DFT results

cubic MgPt<sub>6</sub>Pd [Fm-3m] by SG4 => polycrystalline P-wave velocity 4.433 km s⁻¹, polycrystalline transverse sound velocity 2.133 km s⁻¹, Debye temperature derived from elastic moduli 290.6 K
cubic NbIrSn [F-43m] by MACE-MPA-0 (machine-learned potential) => polycrystalline P-wave velocity 4.710 km s⁻¹, polycrystalline transverse sound velocity 2.353 km s⁻¹, Debye temperature derived from elastic moduli 287.3 K
triclinic Cd<sub>2</sub>Mg<sub>3</sub>ZnS<sub>2</sub>Se<sub>4</sub> [P1] by PBEsol => polycrystalline P-wave velocity 4.345 km s⁻¹, polycrystalline transverse sound velocity 2.063 km s⁻¹, Debye temperature derived from elastic moduli 236.6 K
cubic HfIr<sub>7</sub> [Fm-3m] by MACE-MPA-0 (machine-learned potential) => polycrystalline P-wave velocity 5.209 km s⁻¹, polycrystalline transverse sound velocity 2.923 km s⁻¹, Debye temperature derived from elastic moduli 392.8 K
monoclinic LaY<sub>3</sub>Sb<sub>2</sub>Se<sub>2</sub> [Pm] by PBEsol => polycrystalline P-wave velocity 4.479 km s⁻¹, polycrystalline transverse sound velocity 2.530 km s⁻¹, Debye temperature derived from elastic moduli 279.4 K
tetragonal FePb<sub>2</sub> [P4<sub>2</sub>/mnm] by PBEsol (remark: not the ground state) => polycrystalline P-wave velocity 2.688 km s⁻¹, polycrystalline transverse sound velocity 1.768 km s⁻¹, Debye temperature derived from elastic moduli 201.0 K
cubic TaIrCo<sub>4</sub> [F-43m] by PET-OMat-S (machine-learned potential) => polycrystalline P-wave velocity 4.808 km s⁻¹, polycrystalline transverse sound velocity 2.564 km s⁻¹, Debye temperature derived from elastic moduli 368.8 K
Ti5Mo3 [Im-3m] by MACE-MPA-0 (machine-learned potential) => polycrystalline P-wave velocity 4.130 km s⁻¹, polycrystalline transverse sound velocity 1.095 km s⁻¹, Debye temperature derived from elastic moduli 147.5 K
cubic MnFe<sub>2</sub>In [Fm-3m] by LDA (remark: not the ground state; doubtful) => polycrystalline P-wave velocity 5.871 km s⁻¹, polycrystalline transverse sound velocity 3.075 km s⁻¹, Debye temperature derived from elastic moduli 444.6 K
cubic Mg<sub>3</sub>HgSe<sub>4</sub> [P-43m] by PET-MAD-S 1.6 (machine-learned potential) => polycrystalline P-wave velocity 3.931 km s⁻¹, polycrystalline transverse sound velocity 1.946 km s⁻¹, Debye temperature derived from elastic moduli 216.3 K
Sr₄SeTeS₂ [Cmmm, #65] by LDA+SOC => polycrystalline P-wave velocity 4.516 km s⁻¹, polycrystalline transverse sound velocity 2.636 km s⁻¹, Debye temperature derived from elastic moduli 284.1 K
tetragonal CoNiCu<sub>2</sub> [I-4m2] by PBEsol => polycrystalline P-wave velocity 5.668 km s⁻¹, polycrystalline transverse sound velocity 2.875 km s⁻¹, Debye temperature derived from elastic moduli 433.5 K